{"formula": "α-Ge", "case": "Bi substitutional paired with a P substitutional (BiGe–PGe), spin-polarized, total moment 1 μB at charge state +1 and 0 μB at charge state 0", "xc": "r2SCAN", "remark": "one charge is never the lowest (negative U); it has rearranged away from the named sites; this method missed its lab check", "E(+/0) - E_VBM [eV]": 0.08, "E_CBM - E(+/0) [eV]": 0.37}
{"formula": "cubic O3Sc2", "sg": "#206", "case": "N interstitial (N_i)", "xc": "r²SCAN with HSE06 band edges", "remark": "a lower state may be missing; the host's gap may be too narrow", "E(3+/2+) - E_VBM [eV]": 0.79, "E_CBM - E(3+/2+) [eV]": 4.90, "E(0/−) - E_VBM [eV]": 2.77, "E_CBM - E(0/−) [eV]": 2.93}
{"formula": "CaF2", "sg": "Fm-3m", "case": "interstitial Pt", "xc": "HSE06", "remark": "a lower state may be missing; the guest may have taken a host atom's site; spin-orbit coupling matters here, and is left out; less sure for a partly filled d or f shell; a charge may not be stable; the carriers may be the host's own; the host's gap may be too narrow; this method missed its lab check", "E(4+/3+) - E_VBM [eV]": 2.12, "E_CBM - E(4+/3+) [eV]": 7.33}
{"formula": "orthorhombic Sb2Se3", "case": "substitutional Hf on the Sb site (HfSb), Wyckoff position 4c, coordinated by 5 Se at an average distance of 2.84 Å", "xc": "r²SCAN+rVV10 with HSE06 band edges", "remark": "spin-orbit coupling matters here, and is left out; less sure for a partly filled d or f shell; this method missed its lab check", "E(+/−) - E_VBM [eV]": 1.20, "E_CBM - E(+/−) [eV]": 0.21}
{"formula": "ceria (CeO2)", "sg": "Fm-3m", "case": "lead at the cerium position", "xc": "G₀W₀@r²SCAN + r²SCAN relaxation energies", "remark": "spin-orbit coupling matters here, and is left out; r2SCAN misplaces the host's 4f levels; the host's gap may be too narrow; the carriers probably lie mostly on the host's atoms; not converged with the cell's size; not checked against measurements", "E(3+/2+) - E_VBM [eV]": 0.25, "E(2+/0) - E_VBM [eV]": 0.98}
{"formula": "ordered Mg0.5Zn0.5O", "sg": "#26", "case": "substitutional Pd on the Mg site (PdMg), alloy with an ordered atomic arrangement", "xc": "r²SCAN with HSE06 band edges", "remark": "less sure for a partly filled d or f shell; the host's gap may be too narrow", "E(2+/+) - E_VBM [eV]": 0.61, "E_CBM - E(2+/+) [eV]": 3.25, "E(+/0) - E_VBM [eV]": 1.86, "E_CBM - E(+/0) [eV]": 2.01, "E(0/−) - E_VBM [eV]": 3.20, "E_CBM - E(0/−) [eV]": 0.67}
{"formula": "zincblende CdTe", "case": "substitutional Os on the Cd site (OsCd), spin-polarized, total moment 1 μB at charge state +1 and 2 μB at charge state 0", "xc": "DD-r²SCAN", "remark": "the spin is unsure", "E(+/0) - E_VBM [eV]": 0.99, "E_CBM - E(+/0) [eV]": 0.81}
{"formula": "theta-Al2O3", "case": "missing Al atom (VAl), Al site type: 4 × O at mean 1.77 Å, spin polarization 2 μB at q = -1 and 1 μB at q = -2, metastable minimum used for q = -2", "xc": "HISS", "remark": "this method missed its lab check", "E(−/2−) - E_VBM [eV]": 3.11, "E_CBM - E(−/2−) [eV]": 4.73}
{"formula": "interstitial Ni in amorphous Y2O3", "case": "average of the lowest-energy sites of the cells", "xc": "PBEsol on r²SCAN geometries", "remark": "not checked against measurements; a learned potential made the glass; charge or spin leaves the guest in some cells; an electronic state is unsure", "E(0/−) - E_VBM [eV]": 3.43}
{"formula": "wurtzite AlN", "sg": "P63mc", "case": "Li on Al's site next to S on N's site, in its lowest form at each charge", "xc": "DD-r²SCAN", "remark": "not checked against measurements", "E(0/−) - E_VBM [eV]": 1.85, "∂(ε(0/-1) − E_VBM)/∂P [meV/GPa]": -1, "pressure coefficient of the energy separation from the (0/-1) level up to the CBM [meV/GPa]": 45}
{"formula": "ordered Hf0.5Zr0.5O2", "sg": "#7", "case": "N interstitial (N_i), spin-polarized, total moment 0 μB at charge state -1 and 1 μB at charge state -2", "xc": "r2SCAN", "remark": "one charge is never the lowest (negative U); this method missed its lab check", "E(−/2−) - E_VBM [eV]": 3.27, "E_CBM - E(−/2−) [eV]": 1.20}
{"formula": "ordered Mg0.125Zn0.875Se", "sg": "#216", "case": "Cu interstitial (Cu_i), alloy with an ordered atomic arrangement", "xc": "HSE06 + a hydrogenic model with r²SCAN's band mass", "remark": "a lower state may be missing; less sure for a partly filled d or f shell; the host's gap may be too narrow; this method missed its lab check", "E(+/0) - E_VBM [eV]": 2.47, "E_CBM - E(+/0) [eV]": 0.02}
{"formula": "β-Ga2O3", "case": "substitutional Be on the Ga site paired with substitutional Ca on the Ga site (BeGa–CaGa), lowest-energy structure taken separately for each charge", "xc": "r2SCAN", "remark": "not checked against measurements", "E(0/−) - E_VBM [eV]": 0.45, "∂(ε(0/-1) − E_VBM)/∂P [meV/GPa]": -15, "pressure coefficient of the energy separation from the (0/-1) level up to the CBM [meV/GPa]": 60}
{"formula": "diamond cubic Si", "sg": "Fd-3m", "case": "Au on Si's site next to interstitial vanadium (V, which isn't a vacancy), in its lowest form at each charge", "xc": "r2SCAN", "remark": "the spin is unsure", "E(0/−) - E_VBM [eV]": 0.59, "∂(ε(0/-1) − E_VBM)/∂P [meV/GPa]": -4, "pressure coefficient of the energy separation from the (0/-1) level up to the CBM [meV/GPa]": -13}
{"formula": "3C-CSi", "case": "substitutional Al on the Si site paired with substitutional B on the C site (AlSi–BC), lowest-energy structure taken separately for each charge", "xc": "DD-r²SCAN", "remark": "not checked against measurements", "E(0/−) - E_VBM [eV]": 1.07, "∂(ε(0/-1) − E_VBM)/∂P [meV/GPa]": 1, "pressure coefficient of the energy separation from the (0/-1) level up to the CBM [meV/GPa]": -3}
{"formula": "BiSbTe3", "sg": "P2/m", "case": "N on Te's site, an ordered alloy, on the 2n site with 1 Sb + 2 Bi neighbours at a mean 3.04 Å", "xc": "HSE06 + a hydrogenic model with r²SCAN's band mass", "remark": "an unsure finite-size correction; spin-orbit coupling matters here, and is left out; this method missed its lab check", "E(0/−) - E_VBM [eV]": 0.00, "E_CBM - E(0/−) [eV]": 0.63}
{"formula": "ZrSiO4", "sg": "I41/amd", "case": "B on O's site", "xc": "DD-RSH-CAM", "remark": "the carriers may be the host's own; a charge may not be stable", "E(2−/3−) - E_VBM [eV]": 6.92, "E_CBM - E(2−/3−) [eV]": 1.07}
{"formula": "zincblende AlP", "sg": "#216", "case": "substitutional Nb on the Al site (NbAl)", "xc": "DD-RSH-CAM", "remark": "less sure for a partly filled d or f shell", "E(2+/+) - E_VBM [eV]": 0.41, "E_CBM - E(2+/+) [eV]": 2.08, "E(+/0) - E_VBM [eV]": 1.05, "E_CBM - E(+/0) [eV]": 1.44}
{"formula": "β-F3Y", "case": "substitutional Br on the F site (BrF), 4c site, 3 Y and 8 F neighbors at an average distance of 2.63 Å", "xc": "HSE06", "remark": "the carriers may be the host's own; a charge may not be stable; the host's gap may be too narrow", "E(4+/2+) - E_VBM [eV]": 1.51, "E_CBM - E(4+/2+) [eV]": 8.72, "E(0/2−) - E_VBM [eV]": 9.49, "E_CBM - E(0/2−) [eV]": 0.74, "E(2−/3−) - E_VBM [eV]": 9.49, "E_CBM - E(2−/3−) [eV]": 0.73}
{"formula": "YAG (Al5O12Y3)", "case": "substitutional Be on the Al site (BeAl), Wyckoff 24d, CN = 4 (O), d_avg = 1.77 Å", "xc": "DD-RSH-CAM", "remark": "the host's gap may be too wide; this method missed its lab check", "E(0/−) - E_VBM [eV]": 2.57, "E_CBM - E(0/−) [eV]": 5.51}
{"formula": "interstitial W atom in organosilicate glass (SiCOH) with a single methyl group per Si", "case": "average of the lowest-energy sites of the cells", "xc": "PBEsol on r²SCAN geometries", "remark": "not checked against measurements; the glass is a bond-switching model", "E(2+/+) - E_VBM [eV]": 0.73, "E(+/0) - E_VBM [eV]": 1.92}
{"formula": "Aurivillius-phase Bi2O9SrTa2", "sg": "#36", "case": "substitutional Ga on the Sr site (GaSr)", "xc": "HSE06", "remark": "the host's gap is unsure; this method missed its lab check", "E(+/−) - E_VBM [eV]": 3.05, "E_CBM - E(+/−) [eV]": 0.71}
{"formula": "wurtzite CdS", "sg": "#186", "case": "substitutional Er on the Cd site (ErCd)", "xc": "HSE06 + a hydrogenic model with r²SCAN's band mass", "remark": "this method missed its lab check; 4f levels left out", "E(+/0) - E_VBM [eV]": 2.20, "E_CBM - E(+/0) [eV]": 0.03}
{"formula": "ordered Ga0.25Al0.75P", "sg": "#215", "case": "substitutional W on the Ga site (WGa), alloy with an ordered atomic arrangement", "xc": "r²SCAN with HSE06 band edges", "remark": "spin-orbit coupling matters here, and is left out; less sure for a partly filled d or f shell", "E(+/0) - E_VBM [eV]": 1.61, "E_CBM - E(+/0) [eV]": 0.70, "E(0/−) - E_VBM [eV]": 2.16, "E_CBM - E(0/−) [eV]": 0.14}